Calculated properties

## Cu(Ni) Σ11 (332)/[1-10] symmetric tilt grain boundary, fcc Cu host with Ni at the boundary, optimal segregation site, A = 1.20 nm² per solute atom
DFT-r2SCAN results
minimum Ni-Cu distance from the solute: 2.39 Å
Bader charge of the nickel solute: -0.07 e
V_Voronoi of the Ni solute: 11.3 Å3